First-principles data

InGa₃As₄ [Cm] | revPBE | mean atomic volume 26.2 Å3/atom
HgMg₃S₃Se [P3m1], at the lattice parameters of HgCd₃S₃Se | DFT-PBE | avg. NN distance rNN 2.586 Å | mean bond length between the Mg site and its 4 nearest neighbours 2.579 Å
YCrGe₂ [Cmcm] | DFT-PBE | magnetic moment per atom 0.68 Bohr magnetons per atom
FeCoNi2 [R-3m], -1% biaxial strain in the (0001) plane | DFT-r2SCAN | N(E) within ~0.2 eV of EF 0.865 states/eV per atom | Fermi-surface average of vF 3.653 10⁵ m/s | spin polarization P close to the Fermi level -70.09 % | max. atomic spin moment ms 2.755 μ_B
Cr₂PtSe₂Te₄ [P3m1] | HSEsol | max. atomic spin moment ms 3.309 μ_B
Mg2SbI [R3m] | SevenNet-l3i5+D3(BJ) (machine-learned potential) | E_f -0.59 eV/atom
KAgAlF5 [Pmmm], +3.38% shear strain between [001] and [100] | r²SCANh | calculated band gap 4.79 eV
rock-salt SnC | LDA+SOC | N(E) within ~0.2 eV of EF 0.461 states/eV per atom | Fermi-surface average of vF 6.803 10⁵ m/s